{"compound": "Cd₆S₃Se₂Te", "space_group": "P31m", "method": "GGA-PBE", "frequency of the lowest Γ-point optical mode (negative values denote imaginary frequencies) [1/cm]": 37.28}
{"compound": "Pb8S6SeTe", "space_group": "R-3m", "system": "-0.5% uniaxial strain along [0001]", "method": "GGA-PBE", "E(ε) − E(0) [meV atom⁻¹]": 0.118, "uniaxial stress (+ tensile, − compressive) [GPa]": -0.246}
{"compound": "In2GaSe2S", "system": "sheet, +1.5% uniaxial strain along a shortest lattice vector, other dimensions held", "method": "GGA-PBEsol", "VBM depth below vacuum [eV]": 6.01}
{"compound": "ordered Zn₀.₅Cd₀.₅Te", "space_group": "P3m1", "method": "GGA-PBE", "conduction-band effective mass [m_0]": 0.06}